Q: What does HSE06 give for monoclinic ZnMn2(PO4)2·H2O in P21/c?
A: The computed band gap is 4.79 eV.

Q: What does r²SCAN give for triclinic BaSrGdNbO6 in P-1?
A: The computed band gap is 3.47 eV.

Task: estimate the HSE06 result for Ni3(AsO4)2 in P-1.
Answer: computed band gap 4.10 eV

Task: estimate the HSE06 result for Ba2(CN2)Cl2 in C2/m.
Answer: computed band gap 5.20 eV

Q: What does r²SCAN give for monoclinic MgPd6Au2 in C2/m?
A: The computed band gap is 0.00 eV.

Task: estimate the r2SCAN+U result for rhombohedral Ba3CoScO6 in R-3c.
Answer: computed band gap 3.16 eV

Task: estimate the HSE06 result for monoclinic BiAuF8 in P21/m.
Answer: computed band gap 2.67 eV

Q: What does HSE06 give for NiAuF6 in R-3?
A: The computed band gap is 1.94 eV.